Calculated properties

Formula & Symmetry & Method & Result \\
\hline
Mg3HfO5 & Pc & r2SCAN meta-GGA & volume 10.5 Å³/atom \\
copper aluminum oxide CuAl$_3$O$_5$ & P2$_1$/c & r2SCAN meta-GGA & computed least direct gap 2.78 eV \\